Computed values

compound; space group; case; method; remark; isotropic ¹³C hyperfine coupling a [MHz]; axial ¹³C hyperfine coupling b (A∥ = a + 2b) [MHz]
cubic diamond (C); -; Si–vacancy pair, charge +1, spin 1/2, about C2h symmetry, nucleus: C with 3 C at 1.52 to 1.54 Å and 1 Si at 1.98 Å, with the most spin, mean of 2 alike; r2SCAN on HSE06 geometries; in a test radical the isotropic part was over 25% off the all-electron value; 70.6; 20.8
4H-SiC; P63mc; vanadium (V, which isn't a vacancy) on Si's site next to a vacancy of Si, 4H polytype, charge -1, spin 1, on the hexagonal site of Si and the quasi-cubic site of Si, about Cs symmetry, nucleus: C with 3 Si at 1.84 Å, with the most spin; r2SCAN on HSE06 geometries; in a test radical the isotropic part was over 25% off the all-electron value; 85.3; 26.8